{"formula": "ordered Cd0.8Zn0.2O", "sg": "R-3m", "case": "-0.8% biaxial strain in the (0001) plane", "xc": "LDA", "strain energy [meV atom⁻¹]": 1.090, "mean in-plane normal stress in the tension-positive convention [GPa]": -1.835}
{"formula": "In2BAs3", "sg": "P3m1", "case": "+3% biaxial strain in the (0001) plane, other dimensions held", "xc": "PBE", "remark": "doubtful", "strain energy [meV atom⁻¹]": 15.58}
{"formula": "lead fluorosilicate (PbSiF6)", "sg": "R-3", "case": "-1% biaxial strain in the (10-10) plane", "xc": "PBEsol", "strain energy [meV atom⁻¹]": 0.492, "mean in-plane normal stress in the tension-positive convention [GPa]": -0.532}
{"formula": "ordered K0.5Rb1.5NiO2", "sg": "Amm2", "case": "+1.2% biaxial strain in the (001) plane", "xc": "WC", "remark": "doubtful: it includes the strain energy of another functional's geometry", "strain energy [meV atom⁻¹]": 6.598}
{"formula": "yttrium scandium indium nitride YSc2In2N5", "sg": "Imm2", "case": "+0.8% biaxial strain in the (001) plane", "xc": "PBEsol", "strain energy [meV atom⁻¹]": 1.931, "mean in-plane normal stress in the tension-positive convention [GPa]": 3.092}
{"formula": "ordered Cd0.5Hg0.5S", "sg": "R3m", "case": "+1% uniaxial strain along [11-20], other dimensions held", "xc": "PET-MAD-S 1.6 (machine-learned potential)", "strain energy [meV atom⁻¹]": 0.720, "stress along the uniaxial loading direction (positive for tension) [GPa]": 0.841}
{"formula": "zinc-blende aluminum phosphide", "case": "+2.25% shear strain between [110] and [001]", "xc": "PBE0", "remark": "doubtful: it includes the strain energy of another functional's geometry", "strain energy [meV atom⁻¹]": 2.238}
{"formula": "tetragonal zirconia", "case": "-2.4% uniaxial strain along [001]", "xc": "RPBE", "strain energy [meV atom⁻¹]": 4.867, "stress along the uniaxial loading direction (positive for tension) [GPa]": -5.962}
{"formula": "intermetallic Ti3Nb2Al3", "sg": "P63/mcm", "case": "+1.5% biaxial strain in the (10-10) plane", "xc": "PET-MAD-S 1.6 (machine-learned potential)", "strain energy [meV atom⁻¹]": 4.672, "mean in-plane normal stress in the tension-positive convention [GPa]": 2.803}
{"formula": "Al3AsP2", "sg": "Pmm2", "case": "+2.4% shear strain between [001] and [100]", "xc": "PET-MAD-S 1.6 (machine-learned potential)", "strain energy [meV atom⁻¹]": 2.325, "shear stress τ [GPa]": 1.438}
{"formula": "intermetallic MnFeNi2", "sg": "Pmmm", "case": "+2% biaxial strain in the (100) plane", "xc": "MEAM (force field)", "strain energy [meV atom⁻¹]": 8.361, "mean in-plane normal stress in the tension-positive convention [GPa]": 5.667}
{"formula": "2H-tin disulfide", "sg": "P-3m1", "case": "+0.8% biaxial strain in the (0001) plane", "xc": "BLYP+D3(BJ)", "remark": "doubtful: it relaxed to a cell whose proportions differ from the given one's by over 8%", "strain energy [meV atom⁻¹]": 1.140, "mean in-plane normal stress in the tension-positive convention [GPa]": 0.994}
{"formula": "ordered Ge0.25Si0.75", "sg": "Cm", "case": "+1.5% uniaxial strain along [100], other dimensions held", "xc": "Tersoff (force field)", "strain energy [meV atom⁻¹]": 2.448, "stress along the uniaxial loading direction (positive for tension) [GPa]": 2.525}
{"formula": "elpasolite CLYC", "sg": "Fm-3m", "case": "-2.4% uniaxial strain along [001]", "xc": "PBE", "strain energy [meV atom⁻¹]": 0.924, "stress along the uniaxial loading direction (positive for tension) [GPa]": -0.408}
{"formula": "potassium rubidium tin oxide KRbSn2O3", "sg": "R-3m", "case": "+1.6% biaxial strain in the (0001) plane, other dimensions held", "xc": "PET-MAD-S 1.6 (machine-learned potential)", "strain energy [meV atom⁻¹]": 3.612, "mean in-plane normal stress in the tension-positive convention [GPa]": 1.548}
{"formula": "ordered PtGe0.5Si0.5", "sg": "Pmc21", "case": "+3.38% shear strain between [001] and [100]", "xc": "MACE-MPA-0 (machine-learned potential)", "strain energy [meV atom⁻¹]": 2.620, "shear stress τ [GPa]": 1.546}